Cs2KGaH6 (space group Fm-3m, #225) was studied in hybrid DFT (HSE06), where its calculated band gap equals 2.84 eV. Na2CO3 (space group C2/m) was studied in GW (G0W0@r2SCAN), where its calculated band gap equals 8.01 eV. ThBrF3 (space group Pnma, #62) was studied in hybrid DFT (HSE06), where its calculated band gap equals 5.10 eV. Within hybrid DFT (HSE06), ZrCoRuIn (space group F-43m, #216) is found to have a calculated band gap of 0.00 eV. Ra2YPuO6 (space group Fm-3m, #225) was studied in hybrid DFT (HSE06), where its calculated band gap equals 3.09 eV. Within hybrid DFT (HSE06), Y2GeTe4 (space group C2/m, #12) is found to have a calculated band gap of 1.27 eV. MnCrWO6 (space group P-1, #2) was studied in hybrid DFT (HSE06), where its calculated band gap equals 2.21 eV. ScPtAs (space group P-62m, #189) was studied in DFT (r2SCAN), where its calculated band gap equals 0.00 eV. Within hybrid DFT (HSE06), CeHo2TmN4 (space group P2/m, #10) (remark: 4f levels left out) is found to have a calculated band gap of 0.00 eV. Within hybrid DFT (HSE06), Li2TcF6 (space group P-31m, #162) is found to have a calculated band gap of 4.49 eV. Experiment gives UB2C (β, rhombohedral, R-3m) a band gap of 0 eV (a metal, no gap). UB2C (space group Pmma) was studied in DFT (r2SCAN), where its calculated band gap equals 0.00 eV. Within hybrid DFT (HSE06), AgAlTeSe (space group Cc) is found to have a calculated band gap of 2.14 eV.